Computed values

rhombohedral In2Rh3Sc2 (R-3m) by r²SCAN => energy of formation -0.82 eV per atom
tetragonal Fe2Ag2Sr3O5Se2 (I4/mmm) by r²SCAN => energy of formation -1.91 eV per atom
monoclinic Au3Pd2Mn2 (C2/m) by r²SCAN => energy of formation -0.35 eV per atom
cubic RuNpBa2O6 (Fm-3m) by r²SCAN => energy of formation -2.77 eV per atom
rhombohedral Zn2AuMgY4 (R-3m) by r²SCAN => energy of formation -0.46 eV per atom
tetragonal Pd4ZrAs2 (P42/mnm) by r²SCAN => energy of formation -0.56 eV per atom
monoclinic CuAg3Na3F8 (C2/m) by r²SCAN => energy of formation -2.00 eV per atom
monoclinic Ga2In3Ni4 (C2/m) by r²SCAN => energy of formation -0.20 eV per atom
FePdBr5 (C2/c) by r2SCAN+U+rVV10 => energy of formation -0.43 eV per atom
tetragonal CuTiZr4 (P4/mmm) by r²SCAN => energy of formation -0.01 eV per atom
TbY4N5 (I4/mmm) by r²SCAN => energy of formation -1.96 eV per atom
monoclinic LiNa2Br3 (C2/m) by r2SCAN+rVV10 => energy of formation -1.77 eV per atom
CrFeNi2 (I4/mmm) by r²SCAN => energy of formation 0.00 eV per atom
HfZrCoIr (F-43m) by r²SCAN => energy of formation -0.69 eV per atom
MgFeRhPd (F-43m) by r²SCAN => energy of formation -0.38 eV per atom
orthorhombic Cd2(C4O4)(OH)2 (Pbca) by r2SCAN+rVV10 => energy of formation -0.91 eV per atom
monoclinic AmFr2F7 (C2/c) by r²SCAN => energy of formation -3.08 eV per atom
monoclinic La5O10Te2I3 (C2/m) by r²SCAN => energy of formation -2.73 eV per atom
orthorhombic PuSr2O4 (Pbam) by r2SCAN+U => energy of formation -3.33 eV per atom
monoclinic PaCrSr2S6 (P21/c) by r²SCAN => energy of formation -1.88 eV per atom
tetragonal Rh5NbSc4 (P4/mmm) by r²SCAN => energy of formation -0.90 eV per atom
cubic InO2H (P213) by r²SCAN => energy of formation -1.54 eV per atom
monoclinic GdCa2SbO6 (Pc) by r²SCAN => energy of formation -2.91 eV per atom
MnRh12Ir3 (P4/mmm) by r²SCAN => energy of formation -0.06 eV per atom
rhombohedral Zn17AgZr (R3m) by r²SCAN => energy of formation -0.09 eV per atom
triclinic C11H17NO3S (P-1) by r2SCAN+rVV10 => energy of formation -0.26 eV per atom
orthorhombic HgBa4I5 (Immm) by r2SCAN+rVV10 => energy of formation -1.63 eV per atom
Sc12Ni6Sb (Im-3) by r²SCAN => energy of formation -0.45 eV per atom
orthorhombic CoFr2Se2 (Ibam) by r2SCAN+rVV10 => energy of formation -0.96 eV per atom
Cs6Au2Br3Cl (C2/m) by r2SCAN+rVV10 => energy of formation -1.46 eV per atom
trigonal HfMgCl6 (P-31c) by r2SCAN+rVV10 => energy of formation -2.21 eV per atom
C16H14CdN4O2Se2 (P21/c) by r2SCAN+rVV10 => energy of formation -0.08 eV per atom